compound	symmetry	system	functional	nearest-neighbor Y-Sb distance (charge state 0) [Å]	yttrium displacement from the lattice site in the 0 charge state [Å]
GaAlSb2	P-4m2	Y on Al's site, an ordered alloy	HSE06	2.91	0.05